| compound | space group | method | net magnetic moment μ [μB per atom] |
|---|---|---|---|
| PuSnBr₅ | P2₁/m, no. 11 | r²SCAN+rVV10 | 0.71 |
| Cs₂RbCuF₆ | Fm3̄m, no. 225 | r2SCAN | 0.00 |
| LiAc3Co2O9 | P-3m1 | r²SCAN+U | 0.00 |
| La₃FeBr₃ | P2₁/m, no. 11 | r²SCAN+rVV10 | 0.00 |
| Li₂Tl₃NpSe₆ | C2/m, no. 12 | r²SCAN+rVV10 | 0.00 |
| MnFeTi2O6 | P1 | r²SCAN+U | 0.00 |
| TiNb₂Zn₆ | P6/mmm, no. 191 | r2SCAN | 0.01 |
| Hf₄CoPdP₂ | Pm, no. 6 | r2SCAN | 0.00 |
| Cr₆Rh₅Pt | Immm, no. 71 | r2SCAN | 0.00 |
| Ni₅AlSi | P4/mmm, no. 123 | r2SCAN | 0.04 |
| Rb₃BiU₃Se₈ | R3̄m, no. 166 | r²SCAN+rVV10 | 0.53 |
| Pd₃CrTe₈ | C2/m, no. 12 | r²SCAN+rVV10 | 0.00 |
| NiPd4Zn3 | P4/mmm | r2SCAN | 0.09 |
| tetragonal La₂CoO₄ | I4/mmm, no. 139 | r²SCAN+U | 0.00 |
| Zr4FeCo3 | I4/mmm | r2SCAN | 0.40 |
| AcFeIrO₆ | P312, no. 149 | r²SCAN+U | 0.00 |